Be5Sb2Te4 (#141) by r²SCAN+rVV10 → shear modulus 41 GPa, Young's modulus 100 GPa
EuRhGaGe (#62) by DFT (r2SCAN) → shear modulus 28 GPa, Young's modulus 75 GPa
Cu10MnPd(PO4)4 (P1) by DFT (r2SCAN) → shear modulus 23 GPa, Young's modulus 62 GPa
AlGe2 (#141) by DFT (r2SCAN) → shear modulus 24 GPa, Young's modulus 65 GPa
Y2O2S (P63/mmc) by DFT (r2SCAN) → shear modulus 68 GPa, Young's modulus 174 GPa
Cs2Nd2Se3S (#166) by r²SCAN+rVV10 → shear modulus 23 GPa, Young's modulus 58 GPa
LiLaCo2O5 (#11) by DFT (r2SCAN) → shear modulus 64 GPa, Young's modulus 169 GPa
TiHg2 (#139) by DFT (r2SCAN) → shear modulus 31 GPa, Young's modulus 83 GPa
HfNb3Se2 (#11) by r²SCAN+rVV10 → shear modulus 50 GPa, Young's modulus 125 GPa
CuMnO2 (#12) by DFT (r2SCAN) → shear modulus 45 GPa, Young's modulus 121 GPa
Os2SbP7 (#1) by r²SCAN+rVV10 → shear modulus 84 GPa, Young's modulus 209 GPa
Zr2GaSi3 (Amm2) by DFT (r2SCAN) → shear modulus 95 GPa, Young's modulus 228 GPa
Ba2PtAu2 (#63) by DFT-PBEsol → shear modulus 16 GPa, Young's modulus 44 GPa
Ra3MgAu5 (#59) by DFT (r2SCAN) → shear modulus 16 GPa, Young's modulus 43 GPa
ZnTe (#205) by r²SCAN+rVV10 → shear modulus 31 GPa, Young's modulus 77 GPa; vs experimental value: ZnTe (F-43m): shear modulus 23.5 GPa, Young's modulus 61 GPa (literature aggregate value)
Ni6GeSi2 (#189) by DFT (r2SCAN) → shear modulus 76 GPa, Young's modulus 202 GPa
Rh2O3 (#206) by DFT (r2SCAN) → shear modulus 89 GPa, Young's modulus 237 GPa
Cr2W3O12 (#60) by DFT (r2SCAN) → shear modulus 36 GPa, Young's modulus 86 GPa
Ba2CaMoO6 (Fm-3m) by DFT (r2SCAN) → shear modulus 68 GPa, Young's modulus 173 GPa
MoS8 (#2) by r²SCAN+D4 → shear modulus 14 GPa, Young's modulus 34 GPa
Tl4Cu11Sn3O18 (C2/m) by r²SCAN+U+rVV10 → shear modulus 32 GPa, Young's modulus 81 GPa
Sc2W5B7 (#63) by DFT (r2SCAN) → shear modulus 215 GPa, Young's modulus 516 GPa
BiNbO4 (#15) by DFT (r2SCAN) → shear modulus 50 GPa, Young's modulus 134 GPa
Cs2SrF4 (#139) by DFT (r2SCAN) → shear modulus 14 GPa, Young's modulus 37 GPa
PdTe3 (#186) by r²SCAN+rVV10 → shear modulus 12 GPa, Young's modulus 33 GPa
ZnPt11Sn12Te12 (#1) by r²SCAN+rVV10 → shear modulus 52 GPa, Young's modulus 134 GPa
Ti2N3H2 (#166) by r²SCAN+D4 → shear modulus 77 GPa, Young's modulus 183 GPa
NbNF (#74) by DFT (r2SCAN) → shear modulus 57 GPa, Young's modulus 146 GPa
Ba5Y8Mn4O21 (#87) by r²SCAN+U → shear modulus 61 GPa, Young's modulus 156 GPa
Ti2OsO6 (P-421m) by DFT (r2SCAN) → shear modulus 100 GPa, Young's modulus 264 GPa
TbIr2Si2 (P4/nmm) by DFT (r2SCAN) → shear modulus 71 GPa, Young's modulus 191 GPa
In2Se3 (R3m) by DFT (r2SCAN) → shear modulus 13 GPa, Young's modulus 33 GPa